First-principles data

At the PET-MAD-S 1.6 (machine-learned potential) level, HfWO5 (No. 51) (under 5 GPa pressure) (remark: without LO-TO splitting) shows a top zone-centre optical mode of 1011 cm-1.